| Crystal | Space group | System | measured | Method | Remark | Result |
|---|---|---|---|---|---|---|
| V3N | P2_1 | - | - | DFT-r2SCAN | - | cell volume per atom 11.2 A^3/atom |
| stannite Cu2CdSiTe4 | I-42m | (001) surface | - | DFT-r2SCAN | may be polar | surface energy 0.84 J m-2 |
| LiGa2SnSb | R3m | - | - | r²SCAN+rVV10 | - | shear modulus G 34 GPa; Young's modulus 82 GPa |
| SeS | P3_221 | - | - | r²SCAN+D4 | - | formation energy from the elements 0.05 eV atom⁻¹ |
| ReRhSi3 | Pbcn | - | - | DFT-PBEsol | - | bulk modulus K 220 GPa |
| Ba6Mg23Si | Fm-3m | - | - | DFT-r2SCAN | - | net magnetic moment μ 0.00 μB/atom |
| Ba10O9 | P4/mmm | - | - | r²SCAN+rVV10 | - | bulk modulus K 67 GPa |
| 3R-MoS2 | R3m | - | density 5.0098 g/cm³ (3R, single crystal) | HSE06+D3 | - | calculated smallest valence-to-conduction band separation at the same k-point 2.35 eV; D_calc 5.34 g/cm³; energy relative to competing phases -259 meV/atom |
| CsNi2CoO6 | P-31m | temperature: 600, bands: hse06, carriers: electrons, doping: 19 | - | phonons at Γ and the response to a field (r²SCAN+U+rVV10) | - | static dielectric constant used in AMSET 9.6; effective phonon energy for polar optical scattering 18 meV |
| zinc-blende TlP | - | - | - | HSE06+D3 | - | D_calc 7.47 g/cm³; energy relative to competing phases 209 meV/atom |
| fcc ScH2 | - | - | formation enthalpy -200 kJ/mol | DFT-r2SCAN | - | formation energy from the elements -0.75 eV atom⁻¹ |
| MgZn2N2 | P-3m1 | - | - | perturbation theory (r²SCAN) | - | ε_inf specified in the AMSET settings 7.2 |
| AgMgF5 | C2/c | wavelength: 193 | - | HSE06 with independent particles, at long wavelengths | - | n(0) (HSE06, IPA) 1.64; static birefringence Δn (HSE06, IPA) 0.316 |
| Hf5Si3 | I4/mcm | - | - | DFT-r2SCAN | - | energy relative to competing phases 79 meV/atom |
| chalcopyrite CuBTe2 | - | - | - | r²SCAN+rVV10 | - | bulk modulus K 79 GPa |
| K2NaAgAl4S8 | P-1 | - | - | r²SCAN+rVV10 | - | formation energy from the elements -1.31 eV atom⁻¹ |
| Sc6HfTa2C6N3 | C2/m | - | - | r²SCAN, with independent particles | - | thin-film extinction coefficient (k) at λ = 248 nm 1.56; index of refraction of the film at 248 nm 2.60 |
| LiCu2VO4 | Pmn21 | (230) surface | - | DFT-r2SCAN | - | surface energy 0.48 J m-2 |
| Hg2SbOF6 | Fd-3m | - | - | r²SCAN+rVV10 | - | cell volume per atom 14.5 A^3/atom |
| IrZnGa2 | P42nm | temperature: 300 | - | DFT-r2SCAN | - | maximum directional lattice thermal conductivity at 300 K from the Boltzmann transport equation with r2SCAN 4.14 W/(m·K); isotope-pure κ_ph at T = 300 K, averaged over directions (BTE, r2SCAN) 3.96 W/(m·K); four-phonon contribution to the total scattering rate of heat-carrying phonons at 300 K (BTE, r2SCAN) 6.8 %; phonon MFP at 50% of cumulative κ_L at 300 K from the Boltzmann transport equation with r2SCAN 57.6 nm; κ_lat along the a axis at 300 K from the phonon Boltzmann equation in r2SCAN 4.14 W/(m·K); BTE-calculated b-direction phonon thermal conductivity κ_ph at 300 K in r2SCAN 4.14 W/(m·K) |
| Co4PtGa5 | P4/mmm | - | - | DFT-r2SCAN | - | cell volume per atom 12.3 A^3/atom |
| Zr2BeBN | R-3m | - | - | phonons alone in r²SCAN, at 300 K | - | r2SCAN electron mean free path at 300 K 21.4 nm |
| HgCl2 | Pnnm | - | - | DFT-r2SCAN | - | net magnetic moment μ 0.00 μB/atom |
| Ra4ZrTi2SnO12 | R3m | - | - | DFT-HSE06 | - | formation energy from the elements -2.91 eV atom⁻¹ |